Computed values

Crystal & Symmetry & Functional & Energy of formation [eV per atom] \\
\hline
AgAuO & P4/mmm & SevenNet-0 (machine-learned potential) & 0.18 \\